Simulation summary

## In₃S₄ [I4₁/amd, tetragonal], substitutional Cd impurity at the In site (6-fold site), 1-in-12 replacement
SCAN+rVV10 results
density of states within about 0.4 eV of the Fermi level: 0.272 states/eV per atom

## CaMg₆ZnO₈ [P4/mmm, tetragonal], neutral O monovacancy (next to 2 Ca, 2 Mg and 2 Zn), cell size N_atoms = 32
DD-r2SCANH results
calculated gap between filled and empty levels: 2.842 eV

## Sc₃Cu₃SeS₅ [P31m, trigonal]
MACE-MPA-0 (machine-learned potential) results
shear modulus (Hill average): 33.49 GPa
Young's modulus (Hill average): 88.13 GPa
highest zone-centre vibration of the computed cell: 348.2 cm⁻¹
energy of mixing from ScCuSe2 and ScCuS2 in the P3m1 structure: 4.694 meV/atom
Poisson's ratio (Hill average): 0.316
longitudinal speed of sound in a polycrystal: 5.484 km/s

## GeO [Pca2₁, orthorhombic]
DFT-LDA results
remark: doubtful: it includes the strain energy of another functional's geometry
energy of formation: -1.36 eV/atom
experiment: GeO (phase not stated): formation enthalpy -261.9 kJ/mol, or -1.357 eV/atom (298.15 K, brown form)

## NaPdO₆I(112̄0) surface [P312, trigonal], film 7.7 angstroms in thickness
WC results
remark: doubtful: it includes the strain energy of another functional's geometry
surface energy: 1.42 J/m2

## Y₄AuCu₂Zn [R3̄m, rhombohedral], substitutional Cd impurity at the Au site, 1-in-4 replacement
HSEsol results
density of states within about 0.4 eV of the Fermi level: 0.565 states/eV per atom

## SrMg6La5, (001) film, about 8 Å thick ({110} on the underlying cubic axes)
hybrid DFT (HSE06) results
remark: doubtful
density of states within about 0.2 eV of the Fermi level: 1.066 states/eV per atom

## Ca₃RhCu [P2₁/m, monoclinic]
MS-PBEl results
density of states within about 0.4 eV of the Fermi level: 0.427 states/eV per atom

## Ba₂SrMgO [P4/mmm, tetragonal]
DFT-LDA results
density of states within about 0.4 eV of the Fermi level: 0.749 states/eV per atom

## Nb2W2S7Se [P3m1], Sb substituting for S (site 7 of 7), 14.3% Sb
r2SCAN+rVV10 results
density of states within about 0.4 eV of the Fermi level: 0.296 states/eV per atom

## BeCd₂ZnS₄(112̄0) surface [R3m, rhombohedral], film 5.8 angstroms in thickness
DFT (r2SCAN) results
ionization energy: 6.28 eV

## HfPt2S6 [R-3], Zr substituting for Hf, 1 in 4
HSE06+D3(BJ) results
calculated widest gap near the Fermi level: 2.163 eV
calculated gap between filled and empty levels: 2.163 eV

## Sc₂CoGa [P4/mmm, tetragonal]
DFT (r2SCAN) results
density of states within about 0.4 eV of the Fermi level: 0.442 states/eV per atom
spin polarisation near the Fermi level: 20.84 %
largest spin moment on one atom: 1.471 μB

## NbGe, (001)-oriented film, ~10 Å thick, outermost Nb replaced by Mn
hybrid DFT (HSE06) results
density of states within about 0.2 eV of the Fermi level: 0.352 states/eV per atom
spin polarisation near the Fermi level: 10.00 %
largest spin moment on one atom: 4.153 μB

## LaAl₃Si [I4mm, tetragonal], neutral La monovacancy, cell size N_atoms = 25
v2-sregTM results
density of states within about 0.4 eV of the Fermi level: 0.448 states/eV per atom

## Na₅InO₄(010) surface [Pmmn, orthorhombic], film 11.4 angstroms in thickness
hybrid DFT (HSE06) results
surface energy: 0.72 J/m2

## TiCu₂Al [P4mm, tetragonal], neutral Ti monovacancy (site 1 of 3), cell size N_atoms = 48
DFT (PBEsol) results
density of states within about 0.4 eV of the Fermi level: 0.423 states/eV per atom

## Rh₃Cu(101̄0) surface [R3̄m, rhombohedral], film 7.7 angstroms in thickness
DFT (PBEsol) results
density of states within about 0.2 eV of the Fermi level: 1.478 states/eV per atom

## HfMoN2 [P-6m2], (11-20) surface, 8.8 Å film
DFT (r2SCAN) results
surface energy: 2.34 J/m2

## Zr2Ti2N3 [C2/m], (001) surface, 15.3 Å film
DFT (r2SCAN) results
work function: 3.53 eV

## PtCu₃(100) surface [I4/mmm, tetragonal], film 9.3 angstroms in thickness
DFT (PBEsol) results
remark: doubtful
density of states within about 0.2 eV of the Fermi level: 0.306 states/eV per atom

## HfTa₃WC₅ [I4mm, tetragonal]
hybrid DFT (HSE06) results
calculated band gap: 0.00 eV

## MgTi₂Ga₂(100) surface [P4/mbm, tetragonal], film 10.4 angstroms in thickness
DFT (PBEsol) results
surface energy: 1.94 J/m2

## TiAl₂(101̄0) surface [P6₃/mmc, hexagonal], film 4.4 angstroms in thickness
DFT (PBEsol) results
surface energy: 1.64 J/m2